At the r²SCAN+D3(BJ)-ATM level, a neutral N interstitial (N_{i}) in monoclinic ScIn6GaN8 (C2/m) (32-atom host supercell) shows a net spin moment of the cell of 1 μB and a largest spin moment on one atom of 0.220 μB.
According to r²SCAN, a neutral Se vacancy defect (VSe) (site 2 of 2) in orthorhombic ordered CdSe0.75Te0.25 (Amm2) (32 atoms per supercell, pure elements as reference) has a formation energy of 2.91 eV.
According to HSE, Mo substituting for Ni in BaNiO3 (P63mc) (1 in 6) has a calculated widest gap near the Fermi level of 2.785 eV, a calculated gap between filled and empty levels of 2.785 eV, a net spin moment of the cell of 2 μB and a largest spin moment on one atom of 1.635 μB.
At the r²SCAN level, the (101) surface of CaCoF4 (I41/a) (9.4 Å film) shows an ionization energy of 4.47 eV.
At the r²SCAN level, cubic ordered Mg0.5Zn0.5La (Fm-3m) shows a density of states within about 0.4 eV of the Fermi level of 0.925 states/eV per atom.
According to r²SCAN+SOC, the (101) facet of tetragonal La3V2N6 (I4/mmm) (11.4 Å thick layer) has a work function of 2.98 eV.
At the MACE-MPA-0 (machine-learned potential) level, monoclinic Sr2IrRhO8 (C2) shows a shear modulus (Hill average) of 19.95 GPa, a Young's modulus (Hill average) of 53.83 GPa, a highest zone-centre vibration of the computed cell of 674.7 cm⁻¹, an energy of mixing from SrIrO4 and SrRhO4 in the C2/c structure of -19.47 meV/atom, a Poisson's ratio (Hill average) of 0.349 and a longitudinal speed of sound in a polycrystal of 4.008 km/s.
According to BEEF-vdW, monoclinic MgCo3O6 (C2/m) has a density of states within about 0.4 eV of the Fermi level of 0.723 states/eV per atom, a spin polarisation near the Fermi level of -38.90 % and a largest spin moment on one atom of 0.274 μB.